{"formula": "clean Ir(111)", "case": "surface Ir atom (bonded to 9 Ir, and to Cl and Al of the adsorbate; 0.1 Å above the adsorbate-free surface's top heavy atom) beside intact adsorbed AlMe2Cl, surface coverage 0.98 nm⁻²", "xc": "r²SCAN ΔSCF on r²SCAN+rVV10 geometries", "remark": "its lab check passed, but had no case like this; partly dissociated, with a bond stretched by over 18%", "core-level Ir 4f7/2 binding energy (from the Fermi level, calibrated to one measured line) [eV]": 60.58, "core-level Ir 4f7/2 binding-energy shift (relative to the substrate's own line) [eV]": -0.23, "initial-state part of the Ir 4f7/2 shift (relative to the substrate's own line) [eV]": -0.25, "final-state (screening) part of the Ir 4f7/2 shift (relative to the substrate's own line) [eV]": 0.02}